Simulation summary

PBEsol run on diffusion of the pair of substitutional Fe and a vacancy on Ti sites along the Σ3 (112)[1-10] symmetric tilt grain boundary in rock-salt TiN (remark: not checked against measurements) finished: E_segr vs the same defect in bulk TiN (<0 = bound) = -1.89 eV